We ran SevenNet-l3i5 (machine-learned potential) on Be2Zn3SSe4 in I-4m2 and found that its frequency of the lowest Γ-point optical mode (negative values denote imaginary frequencies) is 56.24 cm^-1.

We ran HSE06 hybrid DFT on the (110) surface of ScSeS in C2/m (14.5 Å film) and found that its surface energy is 0.78 J/m2.

We ran HSE06 hybrid DFT on aluminum at the zinc position (Al_Zn) in orthorhombic Ba2Si3Zn in Fmmm (1 out of 4) (remark: doubtful: it includes the strain energy of another functional's geometry) and found that its substitutional energy is 0.22 eV.

We ran r2SCAN meta-GGA on the (101) facet of tetragonal Cu2Pd3 in P4/mmm (10.8 Å thin film) (remark: doubtful) and found that its average DOS within approximately ±0.2 eV of the Fermi level is 0.848 states/eV per atom.

When the (111) facet of cubic Br6Rb2W in Fm-3m (17.9 Å thin film) is calculated with optB88-vdW, the average DOS within approximately ±0.2 eV of the Fermi level is 1.278 states/eV per atom.

We ran MACE-MPA-0 (machine-learned potential) on tetragonal Na2O4PTl in I-42m and found that its VRH shear modulus G is 12.44 GPa, its modulus of elasticity (Hill average) is 34.35 GPa, its elastic stiffness coefficient c11 is 90.63 GPa, its elastic stiffness coefficient c12 is 27.00 GPa, its elastic stiffness coefficient c13 is 41.44 GPa and its elastic stiffness coefficient c33 is 48.09 GPa.

When Sr3Ta2TiO9 in P-3m1 is calculated with OFR2 (remark: doubtful: it includes the strain energy of another functional's geometry), the formation enthalpy is -3.12 eV per atom.

We ran HISS on a slab model of the (110) surface of AuBa2P (thickness: approx. 8 Å, indexing: ordered cell, substitution: Sb for outermost P) and found that its calculated band-gap energy is 0.49 eV.

When the (11-20) facet of kotulskite (palladium monotelluride) (12.5 Å thin film) is calculated with DFT (PBEsol), the average DOS within approximately ±0.2 eV of the Fermi level is 0.458 states/eV per atom.

We ran vdW-DF2 on the (0001) facet of rhombohedral Fe6Ge4Sc in R-3m (6.5 Å thin film) (remark: not the ground state) and found that its net magnetization is 1.14 μB/atom.

When Ir substituting for Co in TaCoCuAl in P4mm (1 in 8) is calculated with DFT (PBEsol), the substitutional energy is -0.60 eV.

We ran HISS on the neutral lanthanum vacancy (V_La) in rhombohedral Al4Ge2LaNi in R-3m (32-atom supercell) and found that its average DOS within approximately ±0.4 eV of the Fermi level is 0.259 states/eV per atom.

We ran r2SCAN0 on trigonal Hf3S9SeZr2 in P3m1 and found that its calculated largest gap near EF is 2.073 eV and its calculated gap between the highest occupied and lowest unoccupied levels is 2.073 eV.

When magnesium at the indium position (Mg_In) in hexagonal CoIn2Zr6 in P-62m (x_Mg = 25%) is calculated with PBEsol+DMFT, the maximum long-time d-shell magnetic moment in the paramagnetic phase is 0.104 μ_B and the maximum equal-time d-shell moment is 1.446 μ_B.

When the neutral oxygen vacancy (V_O) (4-fold site) in tetragonal Nb2O6SrTa2 in P4/mmm (33-atom supercell) is calculated with DFT (PBEsol), the average DOS within approximately ±0.4 eV of the Fermi level is 0.338 states/eV per atom.

We ran AM05 on platinum at the copper position (Pt_Cu) in B2 CuPd (x_Pt = 12.5%) and found that its average DOS within approximately ±0.4 eV of the Fermi level is 0.820 states/eV per atom.

When orthorhombic NiTi in Pnma is calculated with mBEEF, the average DOS within approximately ±0.2 eV of the Fermi level is 0.805 states/eV per atom.

We ran r2SCAN meta-GGA on the (100) facet of orthorhombic AuNiSn2 in Pmmn (3.8 Å thin film) and found that its average distance from each atom to its closest neighbor is 2.581 Å, its film thickness t from the outermost nuclear positions is 2.248 Å and its shortest interatomic distance is 2.521 Å.

We ran SOGGA on sulfur at the nitrogen position (S_N) (4-fold site) in orthorhombic LaN2OTa in Fmm2 (1 out of 12) (remark: doubtful: it includes the strain energy of another functional's geometry) and found that its substitutional energy is 0.95 eV.

When the (110) surface of Ir2CoPt in P4mm (7.6 Å film) is calculated with DFT-LDA, the average DOS within approximately ±0.2 eV of the Fermi level is 1.566 states/eV per atom, the spin polarisation of the electronic states near the Fermi level is -13.03 % and the maximum local spin moment is 1.451 μ_B.

When the (010) surface of Ba2Y2O5 in C2/m (8.5 Å film) is calculated with r2SCAN meta-GGA, the E_vac − E_CBM is 0.70 eV.

When Co2CuNiP2 in P-4m2 is calculated with HSE06 hybrid DFT, the calculated band-gap energy is 0.00 eV.

We ran r2SCAN meta-GGA on monoclinic Ir2MgRu2Sc3Zn4 in Cm and found that its Mg–neighbour distance averaged over the 12 closest atoms is 2.854 Å and its Sc–neighbour distance averaged over the 12 closest atoms is 2.858 Å.

We ran r2SCAN meta-GGA on the (100) facet of orthorhombic LaMgNO in Pca2_1 (14.2 Å thin film) and found that its E_vac − E_CBM is 1.63 eV.